At the r2SCAN+rVV10 level, the reaction SiH2Cl2(g) → SiHCl2* + H* (dissociative adsorption) at the two atoms of one dimer (bare Si and bare Si) on clean Si(001)-(2×1) with one subsurface C atom just below the reaction site (2.36 nm² simulation cell) (remark: not checked against measurements) shows an adsorption energy before reaction (negative if bound) of -0.49 eV and an E(product) − E(separated reactants) of -2.47 eV. At the HSE06 on r2SCAN geometries level, a Zn atom (bonded to 4 O; to 5 O without the defect; 2.57 Å from the defect) at an O vacancy (charge 0; the missing O was bonded to 2 In and 2 Zn; nearest metals Zn at 1.7 Å, In at 1.9 Å, In at 2.1 Å, Zn at 2.6 Å and Zn at 3.2 Å) in InGaZnO4 quenched into the amorphous state at 270 K ps⁻¹ (remark: such values missed their lab check; a learned potential made the glass) shows a C_Q(⁶⁷Zn) of -16.2 MHz. According to r2SCAN (VASP), Ca on Al's site at the intrinsic stacking fault on (111) in AlP (F-43m) (charge -1) has a Bader charge on Ca at the site closest to the fault plane of 1.4 e, a minimum Ca–P separation for the site nearest the fault plane of 2.685 Å, a distance of the Ca atom from its nominal position when occupying the site nearest the fault plane of 0.11 Å, a Bader charge of Ca far from the fault of 1.4 e, a shortest nearest-neighbour distance d(Ca–P) at a site remote from the fault of 2.676 Å and an off-center displacement of Ca far from the fault of 0.04 Å. According to DFT (r2SCAN), Ce-doped tetragonal ZrO2 (P42/nmc) with 12.5% of the cation sites substituted (-2% biaxial strain relative to the polar phase's (001) plane, lowest-energy orientation for this phase, one Zr28Ce4O64 SQS cell) (remark: not checked against measurements) has an orientationally averaged ε∞ of 5.33. According to CCSD(T)//PBE0-D3(BJ), the gas-phase reaction Ti(iBu)Cl3 → TiCl3 + iBu has a bond strength as the dissociation enthalpy at T = 298 K of 224.2 kJ/mol. According to r2SCAN+rVV10, a free-standing (111) film of 5 cation layers cut from polar orthorhombic (Pca21) HfO2 (polar axis c, at -3% biaxial strain, with 1 × (OH⁻ added on the positive face and H⁺ added on the negative face) per 42 Å² cell) (remark: not checked against measurements) has a vertical distance from cation layer 1 to cation layer 2, counted from the surface with positive bound charge of 3.016 Å, a vertical distance from cation layer 2 to cation layer 3, counted from the surface with positive bound charge of 3.005 Å, a vertical distance from cation layer 3 to cation layer 4, counted from the surface with positive bound charge of 3.018 Å and a vertical distance from cation layer 4 to cation layer 5, counted from the surface with positive bound charge of 3.007 Å. At the DFT (r2SCAN) level, an O atom (bonded to 4 In; 2.84 Å from the defect) at an O vacancy holding one H (charge -1; as H on metal; the missing O was bonded to 4 In; nearest metals In at 1.7 Å, In at 1.9 Å, In at 2.2 Å, In at 3.1 Å and In at 3.7 Å) in amorphous InGaZnO_x (In/Ga/Zn molar ratio 10/1/1) (remark: not checked against measurements; a learned potential made the glass; it may ionize in a larger cell; metals trap two of the electrons, and in HSE06 such forms are almost never as stable as charge +1; without the cell's charged background, about 0.2 eV higher per unit of positive charge; with the core hole its sign may differ) shows an initial-state O 1s binding energy relative to the average for oxygen in the defect-free film of 0.32 eV and an initial-state O 1s core-level shift (CLS) from the same atom's binding energy in the pristine structure of -0.10 eV. According to rev-vdW-DF2 in Quantum ESPRESSO on VASP's geometries, an AbA BaC-stacked antiparallel heterobilayer of SnS2 on H-MoTe2 (sites labeled bottom to top, uppercase for anions and lowercase for cations, strained to the same lattice parameter) (remark: not checked against measurements; rough, as the gap is nearly or fully closed) has an electrostatic potential difference (vacuum above minus vacuum below) of -243.7 mV. At the transition-state theory on r2SCAN+rVV10 level, the reaction Hf(NEtMe)4 → C12H31HfN4* + H* (by C-H scission; Hf(NEtMe)4 = tetrakis(ethylmethylamido)hafnium) at a full inhibitor layer of butanethiol (bound by BuSH → C4H9S* + ½ H2; 6.1 per nm²), less one molecule per cell, on bare Cu(111) (1.48 nm² cell, gas at 10 Pa) (remark: not checked against measurements; a surface atom is drawn up, over an unknown barrier; an unconfirmed saddle; assumes that the H is carried off; with estimated vibrations) shows a log10(net TOF / s⁻¹) at 150 °C, without competing reactions of -24.2, a log10(net TOF / s⁻¹) at 250 °C, without competing reactions of -20.4 and a log10(net TOF / s⁻¹) at 350 °C, without competing reactions of -17.8. According to DFT-PBEsol, adsorbed atomic H on the (111) surface of platinum (Fm-3m) (unreconstructed vicinal (557), step type: A (close-packed, square microfacet), terrace width: 13.6 Å, coverage: 1 H/8.3 Å of step) (remark: not checked against measurements) has an E_terrace − E_step (total energies at the most stable site of each kind, positive if the step is preferred) of 0.19 eV, a change in step energy per unit length on moving H from the terrace to the step of -23 meV/Å, a dilute-limit Boltzmann estimate of log10(best step site occupancy/best terrace site occupancy) at 25 °C of 3.2, a dilute-limit Boltzmann estimate of log10(best step site occupancy/best terrace site occupancy) at 200 °C of 2.0 and a dilute-limit Boltzmann estimate of log10(best step site occupancy/best terrace site occupancy) at 400 °C of 1.4. According to r2SCAN+rVV10, one Ti atom on free-standing single-layer 1H-MoS2 with 2 S vacancies at nearest separation across the two faces, at +6% (tensile) biaxial strain (where the adatom comes to rest) (remark: this method missed its lab check) has an out-of-plane distance from the center plane of the sheet of 1.58 Å. At the RPBE level, NiAs-type CuSn (P63/mmc) shows a lattice parameter along the a axis of 4.2396 Å and a c-axis length of 5.1399 Å. Experimentally, it has a = 4.198, c = 5.096 Å (NiAs type, 298 K). According to RPBE//r2SCAN+rVV10, the reaction Si-H* + HfCl4 → Si-HfCl3* + HCl (ligand exchange on a hydrogen-ended surface) on Si0.5Ge0.5(100)-(2×1), with one H on each dimer atom (1.22 nm² cell) (remark: not checked against measurements; one random arrangement of the alloy) has an activation energy from the adsorbed state of 1.78 eV, a saddle-point energy relative to the separated reactants of 2.18 eV, a reverse reaction barrier relative to the adsorbed product state of 0.22 eV and an energetic span of the reaction path, desorption included (largest rise from any state to a later one) of 2.18 eV. According to r2SCAN + T-matrix and Boltzmann transport, N on O's site in wurtzite ZnO (P63mc) (charge -1, no free-carrier scattering, 1e20 defects/cm³) (remark: this method missed its lab check on dopants that give free carriers; the defect's scattering is probably a little low; the longest shear waves are probably too slow) has a mean defect scattering rate of 0.5 THz phonons of 0.0043 ns⁻¹ and a mean defect scattering rate of 1 THz phonons of 0.071 ns⁻¹. According to PBEsol ΔSCF on HSE06 geometries, an N atom (bonded to 2 Si at 1.62 to 1.65 Å with an angle of 140°; 3.2 Å from the defect's centre; 2.5 Å into the amorphous Si3N4 from the interface) at a Si dangling bond (backed by two N and one O) (charge -1; 0.2 Å into the amorphous Si3N4 from the interface) in a stack of SiO2/Si3N4 (remark: atoms' shifts narrowly missed their lab check; one small model of the interface) has a N 1s core-level shift with respect to the mean binding energy in the interior of a-Si3N4 without the defect of -2.20 eV, a N 1s core-level shift in the initial-state approximation, relative to the average for atoms inside the amorphous Si3N4 in the absence of the defect of -2.13 eV and a final-state contribution to the N 1s core-level shift relative to the mean line inside defect-free amorphous Si3N4 of -0.07 eV. According to LC-ωPBE-D3(BJ)/SMD//B3LYP-D4, Si–F bond scission via acid hydrolysis with H3O⁺(aq) in the post-halogen-etch silicon model cluster SiH2(SiH3)–F (3 additional explicit water molecules, 1 M etchant, associative mechanism) (remark: this method missed its lab check; probably too high, as the hydronium must stay beside the bond) has a G(reactant complex) − G(separated reactants) at 25 °C of 35.2 kJ/mol, a ΔGIM relative to the sum of the isolated reactants (adduct intermediate, T = 25 °C) of 49.1 kJ/mol, a ΔG‡ of the second TS (Si–F scission with H transfer, 25 °C) measured from the separated reactants of 69.0 kJ/mol and a relative Gibbs energy of the post-reaction complex (25 °C, separated reactants as zero) of 62.8 kJ/mol. At the CCSD(T)//ωB97X-D3(BJ) level, the gas-phase dissociative electron attachment e⁻ + Et2S2 → CH3CH2SSCH2 + CH3⁻ (parent molecule: diethyl disulfide) (remark: not checked against measurements) shows a 0 K thermochemical threshold energy of 3.51 eV. According to DFT (r2SCAN), the recoil ejection of SiH3 from the surface of Si(110), with one H on each top Si atom, then modified (added H: 4.8 per nm²) (kick along the outward normal to the group SiH3 as a whole, which has 1 Si-Si bond to the surface and whose Si lies 0.97 Å below the highest atom, 1.25 nm² cell at 0 K) (remark: this method missed its lab check on differences between elements' cohesive energies) has an energy required to fully detach neutral SiH3 without re-optimisation of either fragment of 2.89 eV. At the DFT (r2SCAN) level, vacancy-compensated Sr-doped Pca2₁ Hf0.5Zr0.5O2, Sr on 3.12% of cation sites and vacancies on 1.56% of O sites (biaxially strained (+2%) (111) film, one Zr16Hf15SrO63 special quasi-random supercell, monodomain state, direction 1 the long axis and direction 3 the polar axis, with P measured from fluorite) (remark: not checked against measurements) shows a piezoelectric coefficient e33 of -1.36 C/m2, a piezoelectric coefficient e31 of -2.67 C/m2, a piezoelectric coefficient e32 of -1.93 C/m2, a piezoelectric coefficient e15 of -0.52 C/m2 and a piezoelectric coefficient e24 of 0.57 C/m2. At the DFT (r2SCAN) level, a Zn atom (bonded to 4 O at 1.87 to 2.17 Å) in amorphous In-Zn oxide (In:Zn = 1:1) (defect-free, quenched sample 4) (remark: such values missed their lab check; a learned potential made the glass; the sign means little, as η is near 1) shows a C_Q(⁶⁷Zn) of 23.2 MHz and an asymmetry ηQ of the quadrupole coupling tensor of 0.94. According to ωB97M-V//ωB97X-D3(BJ), gaseous RhCp(C2H4) (name: (cyclopentadienyl)(ethylene)rhodium) has a spin multiplicity of the ground state of 1. According to r2SCAN+rVV10//rev-vdW-DF2, the reaction SiI* + H* → HI* + Si* on Ni-terminated δ-Ni2Si(100) (axes b < a < c) (remark: not checked against measurements; a bond is so stretched that an adsorbate may be little more than its pieces; the surface itself rearranges) has a reaction energy E_rxn, non-interacting separate adsorbates of 1.14 eV. According to transition-state theory on RPBE with PBEsol's prefactor, a single Ir adatom on Rh(111) under 1.5% of biaxial tension (remark: not checked against measurements; functionals disagree on its spin) has a hopping rate per path in the easiest direction at 25 °C of 1.1e+08 s⁻¹, a hopping rate per path in the easiest direction at 100 °C of 8.2e+08 s⁻¹, a hopping rate per path in the easiest direction at 250 °C of 8.3e+09 s⁻¹ and a hopping rate per path in the easiest direction at 400 °C of 3e+10 s⁻¹. At the transition-state theory on rev-vdW-DF2//r2SCAN+rVV10 level, the etch step (*N)2(*NH)Si(OH) + HF(g) + H2O(g) → (*N)2SiF(OH)···*NH2 + H2O(g) (HF adding across the Si-N back bond (to *NH), with H2O as the proton's relay) on β-Si3N4(0001) with NH2 and NH coverages of 6.0 and 6.0 nm⁻² (lateral cell size: 1.50 nm²) (remark: r2SCAN+rVV10 missed its lab check on barriers; the products lie above the transition state) shows a log10(k/s⁻¹) for barrier crossing from the adsorbed state at 25 °C of -6.9, a log10(k/s⁻¹) for barrier crossing from the adsorbed state at 250 °C of 1.1 and a log10(k/s⁻¹) for barrier crossing from the adsorbed state at 600 °C of 5.4.